Computed values

## NaLi2C3 in Imm2
r2SCAN results
average distance between Na and its 7 nearest neighbours: 2.599 Å